First-principles data

At the PBEsol on HSE06 geometries level, a cadmium-for-gallium substitution next to an iron-for-gallium substitution in wurtzite GaN (spin-5/2 center with charge -1, near-Cs symmetry) shows a combined contribution of all cadmium atoms to the net spin magnetisation of 0.02 electrons, a combined contribution of all iron atoms to the net spin magnetisation of 3.80 electrons, a combined contribution of all gallium atoms to the net spin magnetisation of 0.17 electrons and a combined contribution of all nitrogen atoms to the net spin magnetisation of 1.00 electrons.